[DD-r²SCANH] CuGaBr4 in I-4, neutral Ga vacancy, 30 atoms/cell: calculated widest gap near the Fermi level = 2.404 eV, calculated gap between filled and empty levels = 1.103 eV, net spin moment of the cell = 3 μB, largest spin moment on one atom = 0.400 μB
[MACE-MPA-0 (machine-learned potential)] PdPt2Sb2 in R-3m: volume = 20 Å³ per atom
[DFT-PBEsol] Hf3TaNi2(110) in Fmm2, d_slab = 6.6 Å: work function = 4.0 eV
[optPBE-vdW] YAgIn5 in P4/mmm, Al substituting for In (12-fold site), 3.33% Al doping: density of states within about 0.4 eV of the Fermi level = 0.420 states/eV per atom
[AM05] Zr4AuSnC2 in P-6m2: density of states within about 0.4 eV of the Fermi level = 0.530 states/eV per atom
[DFT-PBEsol] Tl2PbI4 in C2/m: volume = 43 Å³ per atom
[DFT (r2SCAN)] La2Au4GaSi3 in P-4m2, neutral La-on-Au antisite defect (site 1 of 3), 30 atoms/cell: mean outward shift of the defect site's first shell of neighbours = 0.271 Å, largest shift of a host atom = 0.278 Å
[DFT (LDA)] CoNiAl6 in P-6m2, Pt substituting for Ni, substituted fraction x = 1/4: density of states within about 0.4 eV of the Fermi level = 0.356 states/eV per atom